5-layer stack of WS2 in AbA BcB CaC AcA CaC stacking, site order: bottom to top, uppercase = anion
functional: HSE06-D3(BJ) on r²SCAN+rVV10 geometries
remark: not checked against measurements
potential step (top vacuum minus bottom vacuum): -98.5 mV
P_2D (out of plane, positive upward): -0.872 pC/m